Calculated properties

Compound  Symmetry  System  Functional  Remark  Result
MnPtS₄  C2/m  (100)-oriented surface, top layer 2 S, then MnPt  r2SCAN+rVV10  -  moment within spheres of topmost atoms (Mn) 3.04 μB
Tl₄SrMn₃F₁₂  Im3̄m  (110)-oriented surface, top layer 2 F, then Tl₂Mn₂F₂ and, on the other side, top layer 2 F, then Tl₂SrMnF₂  r2SCAN+U  -  mean surface energy 0.52 J/m²; mean tensile surface stress averaged over directions 0.3 N/m
cubic CaF₂  -  Na dopant on a Ca site paired with a La dopant on a Ca site  DFT (r2SCAN)  the host may rearrange around La_Ca–Na_Ca(-2)  transition level above valence band (-1/-2) 8.05 eV
MgPtAu2O4  P2/m  (11-1) surface, ending in 2 O over MgPtAu2  DFT (r2SCAN)  -  surface energy 1.0 J/m2
SiC  -  Al migration by the vacancy mechanism, 4H, on Si's site, paired with a vacancy of Si, charge -1, unpaired electrons: 2  hybrid DFT (HSE06)  this method missed its lab check  migration barrier (within the (0 0 1) plane) 5.40 eV
α-quartz SiO2  P3221  As on Si's site next to C on O's site  hybrid DFT (HSE06)  As_Si–C_O can rearrange into a lower defect  binding energy (positive if they attract) (Fermi level at mid-gap) 2.79 eV; binding energy (positive if they attract) (between neutral defects) 3.34 eV
Zr₃Co₂CuAl₃  P6̄2m  (101̄0)-oriented surface, top layer ZrCuAl, then Al and, on the other side, top layer Al, then Co  DFT (r2SCAN)  -  mean surface energy 2.12 J/m²; mean tensile surface stress averaged over directions 1.7 N/m
YCuO₃  Pnma  -  DFT (r2SCAN)  -  energy above hull 31 meV/atom; cohesive energy 5.58 eV/atom; density 5.92 g/cm³
baddeleyite (ZrO₂)  -  F at an interstitial site paired with a C dopant on an O site  hybrid DFT (HSE06)  C_O–F_i(-1) can rearrange into a lower defect; the host may rearrange around C_O–F_i(-1); C_O–F_i can rearrange into a lower defect; F_i can rearrange into a lower defect  binding energy (positive if they attract) (C_O(0) + F_i(-1) → C_O–F_i(-1)) 1.55 eV
diamond-cubic Ge  Fd3̄m  Au at an interstitial site, at the allowed chemical potentials that minimize its formation energy  r2SCAN with HSE06 band edges  -  formation energy with Fermi level at valence band top (charge +3) 3.15 eV; formation energy with Fermi level at valence band top (charge +2) 2.86 eV; formation energy with Fermi level at valence band top (charge +1) 2.38 eV; formation energy with Fermi level at valence band top (charge 0) 3.14 eV
Ga₀.₆₅Sc₀.₃₅TaO₄  P2/c  random mixed crystal  hybrid DFT (HSE06)  -  calculated band gap 5.2 eV
Ag4CuF5  I4/m  (310) surface, ending in F over F and Ag  DFT (r2SCAN)  -  outer atoms move out from slab middle (F) -0.26 Å
Cu2ZrTe3  C2/m  interstitial Te, in the growth that favours it most  r2SCAN+rVV10 with HSE06 band edges  further charges may be stable  formation energy with Fermi level at valence band top (charge 0) 1.66 eV
Ca3Cu2O4I2  I4/mmm  -  r2SCAN+rVV10  -  nearest neighbours (Cu–O) 1.94 Å; nearest neighbours (Ca–O) 2.45 Å; nearest neighbours (Ca–I) 3.22 Å
In  I4/mmm  silicon dissolved at low concentration  DFT (r2SCAN)  it replaces In  heat of solution from its element 1.31 eV; heat of solution at saturation 1.31 eV; change of volume -7.8 Å³ per solute atom
Cu₂MgTiS₄  I4̄2m  Zn dopant on a Cu site  r2SCAN with HSE06 band edges  further charges may be stable  zero phonon line (hole capture at charge 0) 1.63 eV; relaxation energy (hole capture at charge 0) 0.07 eV; emission peak if radiative (hole capture at charge 0) 1.55 eV; emission width at 300 K (hole capture at charge 0) 0.14 eV
monoclinic HfO₂  P2₁/c  native O interstitial paired with a Sn dopant on a Hf site  DFT (r2SCAN)  -  transition level above valence band (+2/+1) 0.03 eV; transition level above valence band (+1/0) 0.39 eV; transition level above valence band (0/-2) 1.62 eV
Ag₂BeSiTe₄  I4̄  -  r2SCAN+rVV10  -  nearest neighbours (Be–Te) 2.44 Å; nearest neighbours (Si–Te) 2.54 Å; nearest neighbours (Ag–Te) 2.76 Å
LaCuSn  P6₃/mmc  (101̄0)-oriented surface, top layer half a layer of La, then CuSn  DFT (r2SCAN)  -  work function 2.0 eV
HgZnSe2  Pna21  (010) surface, ending in Se over HgZn, from the bulk band edges  r2SCAN+rVV10  -  electron affinity 5.1 eV
Ti₃Ni₄P₄  Pm  (101̄)-oriented surface, top layer half a layer of P, then Ti and, on the other side, top layer half a layer of P, then TiP  DFT (r2SCAN)  -  mean surface energy 2.06 J/m²; mean tensile surface stress averaged over directions 1.1 N/m
Ta₇Ru₆B₈  P6/m  B vacancy (V_B) diffusion, path: the easiest that leads in all three directions  r2SCAN on a learned potential's paths  -  migration barrier in all three directions by its own sites alone 4.44 eV
CsSb₂F₇  C2/c  (111̄)-oriented surface, top layer F, then F  DFT (r2SCAN)  -  surface energy 0.1 J/m2
InAl₂Sb₃  Cc  native Al interstitial  r2SCAN+rVV10 with HSE06 band edges  further charges may be stable  transition level above valence band (+2/+1) 0.43 eV; transition level below conduction band (+2/+1) 1.19 eV; transition level above valence band (+1/0) 1.61 eV; transition level below conduction band (+1/0) 0.01 eV
CaAlSiO4F  C2/c  (100) surface, ending in O over O and CaAlSiF, from the bulk band edges  hybrid DFT (HSE06)  -  electron affinity 0.9 eV
Mn₂Ir  Cmcm  (001)-oriented surface, top layer Mn₂Ir, then Mn₂Ir  DFT (r2SCAN)  -  surface energy 2.2 J/m2
GdOF  R3̄m  (011̄2)-oriented surface, top layer OF, then Gd, from the bulk band edges  hybrid DFT (HSE06)  -  ionization potential 7.3 eV
ScTi2N2  Immm  neutral N vacancy, N-rich  DFT (r2SCAN)  -  unrelaxed formation energy 4.83 eV; change of net moment 0.0 μB
polydymite (Ni₃S₄)  -  single Ni ↔ S site swap, charge: 0  DFT (r2SCAN)  -  energy to exchange two nearby atoms 3.47 eV
Sr2YCu2NbO8  P4/mmm  -  DFT (r2SCAN)  -  nearest neighbours (Cu–O) 1.95 Å; nearest neighbours (Nb–O) 1.95 Å; nearest neighbours (Y–O) 2.42 Å; nearest neighbours (Sr–O) 2.77 Å
Hf₂SnC MAX phase  P6₃/mmc  (101̄1)-oriented surface, top layer Sn, then Hf and C and, on the other side, top layer Hf, then C  DFT (r2SCAN)  -  mean surface energy 1.85 J/m²; mean tensile surface stress averaged over directions 2.3 N/m
Cu2BeSiTe4  I-42m  Ni on Cu's site  r2SCAN+rVV10 with HSE06 band edges  -  transition level above valence band (+1/0) 0.10 eV; transition level below conduction band (+1/0) 0.72 eV; transition level above valence band (0/-1) 0.76 eV; transition level below conduction band (0/-1) 0.05 eV